Computed values

Lu₃NiGa₂In₃ (space group P6̄2m, no. 189) was studied in hybrid DFT (HSE06) (remark: doubtful: it includes the strain energy of another functional's geometry), where its heat of formation equals -0.63 eV atom⁻¹.
WC2 (space group R-3m) was studied in PET-OMat-S (machine-learned potential), where its heat of formation equals 1.00 eV atom⁻¹.
BaAl2SnO6 (space group P4/mmm) was studied in SevenNet-0 (machine-learned potential), where its heat of formation equals -2.26 eV atom⁻¹.
Sn3Ge3Se2Te4 (space group Cm) was studied in rev-vdW-DF2, where its heat of formation equals -0.25 eV atom⁻¹.
Within DFT (PBEsol), Ti₃Cr₅ (space group Im3̄m, no. 229) (remark: doubtful) is found to have a heat of formation of 0.09 eV atom⁻¹.
Within hybrid DFT (HSE06), Ca₂Pt₂Hg (space group Immm, no. 71) is found to have a heat of formation of -0.88 eV atom⁻¹.
La2AlSi (space group Amm2) was studied in DFT (PBEsol), where its heat of formation equals -0.58 eV atom⁻¹.
Within MACE-MPA-0 (machine-learned potential), Hf₃Cr₂In₃ (space group Immm, no. 71) (remark: not the ground state; doubtful: it relaxed to a cell whose proportions differ from the given one's by over 8%) is found to have a heat of formation of 0.06 eV atom⁻¹.
Nb₄Fe₂NiPtSn₄ (space group I4̄, no. 82) was studied in rSCAN (remark: doubtful: it includes the strain energy of another functional's geometry), where its heat of formation equals -0.29 eV atom⁻¹.
La₄LuZr₃Bi₂Sb₂ (space group C2, no. 5) was studied in DFT (PBEsol), where its heat of formation equals -0.73 eV atom⁻¹.
B6Bi (space group R-3m) was studied in optB88-vdW, where its heat of formation equals 0.20 eV atom⁻¹.
Within DFT (PBEsol), Hg₄Sn₄PNAs₆ (space group P1, no. 1) is found to have a heat of formation of 0.10 eV atom⁻¹.
Within PET-OMAD-S (machine-learned potential), PbCdSn₂S₄ (space group P2/m, no. 10) is found to have a heat of formation of -0.49 eV atom⁻¹.
Cu₈Al (space group C2/m, no. 12) was studied in DFT-LDA (remark: doubtful: it includes the strain energy of another functional's geometry), where its heat of formation equals -0.08 eV atom⁻¹.
Within r2SCAN+D3(BJ), TiPt₂S₂Se₄ (space group Cm, no. 8) is found to have a heat of formation of -0.75 eV atom⁻¹.
Within DFT (PBEsol), ZrNbC₂ (space group P3̄m1, no. 164) is found to have a heat of formation of -0.78 eV atom⁻¹.